First-principles data

Formula; Space group; System; Functional; Result
ZnGePAs; #160; -1% isotropic strain within the (0001) plane; DFT (PBE); strain normal to the (0001) plane 0.544 %
Hf4CN3; #47; 3 GPa; PET-OMat-S (machine-learned potential); volume 12 Å³ per atom
SnHfSi2O8; #47; -; SevenNet-0 (machine-learned potential); volume 10 Å³ per atom
Pb2RuGeO6; #87; -; MACE-MPA-0 (machine-learned potential); formation energy -1.3 eV per atom